Simulation summary

benzaldehyde adsorbed on amorphous SiO2 with 4.1 F per nm², adsorbed without dissociation, 0.69/nm² by rev-vdW-DF2//r²SCAN+rVV10 (remark: not checked against measurements; one small patch, and a learned potential made the glass; the surface is metastable, as it has a lower form) -> adsorption energy (negative if bound) -0.67 eV
O-deficient orthorhombic Pca2_1 HfO₂ with uncompensated vacancies on 1.56% of the O sites, (001) film at +2% biaxial strain, Hf32O63 cell, lowest unconstrained path found for polarization reversal in 32 formula units by r²SCAN+rVV10 (remark: the saddle is unconfirmed) -> volume per cation site (at the transition state) 34.21 Å³, calculated band gap (at the transition state) 1.89 eV
CH₂ on Al/Ni-terminated NiAl(110) by r²SCAN+rVV10//rev-vdW-DF2 (remark: the same calculation in rev-vdW-DF2 missed its lab check) -> formation energy (against CH4(g) and H2(g)) 1.46 eV
Ru(acac)2(CO)₂/H₂O thermal ALD process for Ru on Ru(0001), doses: 10 Pa for 2 s then 100 Pa for 10 s, with 5 s purges, acac: acetylacetonate by a mean-field microkinetic model on optB88-vdW//rev-vdW-DF2 (worse than guessing on published processes) (remark: this model missed its lab check; the model has no sink for the precursor's carbon, so any that stays limits growth; no sign that the precursor is stable) -> highest temperature of the ALD window (scanned from 50 to 400 °C) 400 °C
In-Ga-Zn oxide (amorphous, 5:1:3 metal atomic ratio), Ga atom (bonded to 4 O and 1 H; to 4 O without the defect; 1.70 Å from the defect) at interstitial H (charge -1; as H on metal; nearest metals Zn at 1.7 Å, Ga at 1.7 Å, Zn at 2.8 Å, Zn at 2.9 Å and Ga at 3.1 Å) by DFT-r2SCAN (remark: not checked against measurements; a learned potential made the glass; usually not the lowest form at this charge; includes a lasting rearrangement of the glass; without the cell's charged background, about 0.2 eV higher per unit of positive charge; with the core hole its sign may differ) -> initial-state Ga 1s binding-energy shift (relative to its element's mean in the defect-free film) -0.27 eV, initial-state Ga 1s binding-energy shift (relative to the same atom without the defect) -0.13 eV
amorphous In-Ga-O with In:Ga = 3:1, O atom (bonded to 2 In and 1 Ga; 2.77 Å from the defect) at interstitial H (charge -1; as H on metal; nearest metals In at 1.9 Å, In at 2.0 Å, In at 3.2 Å, In at 3.4 Å and In at 3.5 Å) by LAK on r²SCAN geometries (remark: such values missed their lab check; a learned potential made the glass; usually not the lowest form at this charge) -> quadrupole coupling C_Q of ¹⁷O 4.05 MHz
a Ga dangling bond (backed by three N) near the interface of SiO2 on the polar faces of Al0.25Ga0.75N, 0.6 Å into the Al0.25Ga0.75N from interface 1, the metal face, (0001), of Al0.25Ga0.75N against SiO2, total charge 0, reaction: Ga• + HCl → Ga-Cl + H by r²SCAN+rVV10 (remark: one path at one site in one model; the released atom ends up bonded, not free; an end point may not be fully relaxed; may include a change elsewhere in the stack; the path dips below its start; not checked against measurements) -> energy of the initial state relative to the neutral dangling bond alone and HCl in the gas 0.00 eV
amorphous Al2O3, reaction Al-O + H2S → Al-SH + H-O of one molecule with one Al-O bond, at one 1.77 Å bond picked as typical, with the attacked Al bonded to 5 O, and the leaving O to 3 Al at angles of 127° and 130° to the bond, in the product by r²SCAN+rVV10 (remark: a learned potential made the glass; other bonds change too; the molecule falls apart with no barrier; the attacked bond doesn't fully break) -> Bader charge of the attacked Al 2.50 e, Bader charge of the leaving O -1.49 e, Bader charge of the molecule's S -0.83 e, Bader charge of the transferred H 0.64 e